DFT results

Zr3Ir4 [R-3], Pd substituting for Ir (14-fold site), 1 in 16 | LDA | mean density of states in a window of roughly ±0.4 eV centred on E$_{F}$: 0.582 states/eV per atom
Ca$_{6}$SnZn$_{5}$ [Immm, orthorhombic], neutral Zn vacancy (site 2 of 3), periodic cell with 24 atoms | r2SCAN | mean density of states in a window of roughly ±0.4 eV centred on E$_{F}$: 0.521 states/eV per atom
BiInNi$_{2}$ [P$\bar{6}$m2, hexagonal], neutral Bi vacancy (site 1 of 2), periodic cell with 36 atoms | PBEsol | mean density of states in a window of roughly ±0.4 eV centred on E$_{F}$: 0.682 states/eV per atom
Pt$_{2}$Se$_{10}$Ta$_{2}$Zr [P3m1, trigonal], Sb on the Pt site (site 2 of 2), sublattice concentration 1/6 | SOGGA11 | mean density of states in a window of roughly ±0.4 eV centred on E$_{F}$: 0.352 states/eV per atom
AgInIrMg [F$\bar{4}$3m, cubic], Cu on the Ag site, sublattice concentration 1/8 | PBEsol | mean density of states in a window of roughly ±0.4 eV centred on E$_{F}$: 0.385 states/eV per atom
G-phase Al$_{12}$Mn, Au on the Al site, 8.33% Au doping | r2SCAN | mean density of states in a window of roughly ±0.4 eV centred on E$_{F}$: 0.410 states/eV per atom
Ga$_{4}$ScZr [Imm2, orthorhombic], Ta on the Sc site, 25% Ta doping | PBEsol | mean density of states in a window of roughly ±0.4 eV centred on E$_{F}$: 0.322 states/eV per atom
In2SnBi2 [C2/m], Cd substituting for In (2-fold site), 1 in 12 | PBEsol (remark: doubtful) | mean density of states in a window of roughly ±0.4 eV centred on E$_{F}$: 0.452 states/eV per atom